Simulation summary

| compound | space group | case | functional | volume per atom [Å^3/atom] |
|---|---|---|---|---|
| TaSbO5 | I4mm | - | PBEsol | 18.4 |
| ordered Ge0.2Si0.8 | R3m | uniaxially strained by +1.5% along [11-20] | GFN1-xTB (tight binding) | 22.6 |